Calculated properties

1. Ir24Ta36N40 in the amorphous state, melt-quenched: DFT-PBEsol (remark: its elements have begun to separate, so it may depend on the cell's size; a learned potential made the glass) typical spacing between each iridium atom and the closest other iridium atom 2.60 angstrom, typical distance from Ir to its nearest Ta neighbor 2.60 angstrom, typical distance from Ir to its nearest N neighbor 2.59 angstrom, typical spacing between each tantalum atom and the closest other tantalum atom 3.02 angstrom, typical distance from Ta to its nearest N neighbor 2.01 angstrom, typical spacing between each nitrogen atom and the closest other nitrogen atom 2.65 angstrom